Computed values

When YFe4Sb2 (space group P42/mnm) is calculated with DFT (r2SCAN), the volume is 17.7 Å³ per atom.

When Re2O3(PO4)2 (space group Pnma) is calculated with DFT (r2SCAN), the electron density of states mass is 5.7 m_e, the effective density of conduction states at 300 K is 3.4e+20 per cm³, the distance to the next conduction band of its spin is 0.00 eV, the distance to the conduction bottom of the other spin is 0.00 eV, the hole mass is 1.8 m_e and the hole density of states mass is 1.4 m_e.